According to r2SCAN meta-GGA, a-IGO (Ga:In = 66:34) (remark: a learned potential made the glass) has a static k value of 13.3.